Simulation summary

We ran PBEsol on HSE06 geometries on Sc on Hf's site next to Sn on Hf's site in monoclinic HfO2 in P21/c (charge 0, spin 1/2, about C1 symmetry, nucleus: Hf with 7 O at 2.04 to 2.23 Å, 2.23 Å from the atom with the most spin) (remark: the isotropic part lacks core polarization) and found that its ¹⁷⁷Hf Fermi contact hyperfine interaction is -10.9 MHz and its axial part (A∥ − A_iso)/2 of the ¹⁷⁷Hf hyperfine tensor is -0.36 MHz.